First-principles data

Q: What does rev-vdW-DF2 give for the band of the O-H stretch of hydrogen-bonded OH bonded to Si (the higher in wavenumber of 2 such; one mode per cell) at the reacting site after the step Hf-O-H* + ZnEt2 → Hf-O-ZnEt* + C2H6 (earlier: HfCl4 binds at O-H and loses Cl as HCl, then H2O replaces the grafted group's Cl with OH, releasing HCl (three times)) on α-cristobalite SiO2(101) surface with 4.9 single silanol groups per nm² (1.6 nm² cell) (remark: the product may have lower forms)?
A: The mean length of the stretching bonds is 0.992 Å.